Calculated properties

- Nb2CN (010) surface (space group Pmmn), 4.4-Å-thick slab: DFT (PBE) calculated electronic band gap 0.0 eV
- wurtzite ZnO (space group P63mc), (10-10) surface, 8.5 Å film: DFT (r2SCAN) E_surf 1.1 J m⁻²
- MoTaCN (space group P-6m2), B at the C position, B doping level: 12.5%: DFT (r2SCAN) lattice parameter a 2.948 Å, lattice parameter c 11.51 Å, average bond length at the dopant site (6 nearest neighbors) 2.261 Å, volumetric strain based on volume per atom 0.625 %
- VNbO4 (space group I41md), (110) surface, 7.0 Å film: DFT (PBEsol) magnetization M 0.2 Bohr magnetons per atom
- Ga3AlSbAs3 (space group R3m): DFT (PBE) V/N 25 Å³ per atom
- AlZnPdSc (space group F-43m): DFT (PBE) frequency of the lowest Γ-point optical mode (negative values denote imaginary frequencies) 103.7 cm⁻¹
- Al3Ga3Pt2Pd2La2 (space group P-3m1): PET-MAD-S 1.6 (machine-learned potential) V/N 18 Å³ per atom
- Hf2Si (100) surface (space group I4/mcm), 12.9-Å-thick slab: DFT (LDA) avg. NN distance rNN 2.668 Å, slab thickness between the outermost nuclei 11.38 Å, shortest interatomic contact 2.558 Å
- CoCuGe2 (space group Pmn21), (100) surface, 5.2 Å film: vdW-DF2 vacuum work function 4.4 eV
- Nb4Zn2AgAl6Si3 (space group Pmm2): DFT (PBEsol) V/N 15 Å³ per atom
- Al3Ag (010) surface (space group R-3m), 5.8-Å-thick slab: DFT (PBEsol) E_surf 1.1 J m⁻²
- InScYN3 (11-20) surface (space group P3m1), 10.1-Å-thick slab: DFT (PBE) E_surf 1.8 J m⁻²
- ordered In0.5Ga0.5Se (space group P6_3mc), isolated sheet, thickness 1 layer: DFT (LDA) (remark: doubtful) CBM depth below vacuum 4.3 eV
- MoC (space group P63/mmc), (10-10) surface, 7.5 Å film: DFT (PBEsol) vacuum work function 4.7 eV; vs experiment: MoC (phase not stated): work function = 3.8 eV
- LuYPCl (space group R3m), (11-20) surface, 3.9 Å film: PET-OMAD-S (machine-learned potential) E_surf 0.9 J m⁻²
- ordered Al0.25In0.75P (space group P-43m), Hg at the Al position, site fraction 1/4: DFT (r2SCAN) lattice parameter a 5.818 Å, average bond length at the dopant site (4 nearest neighbors) 2.549 Å, volumetric strain based on volume per atom 1.252 %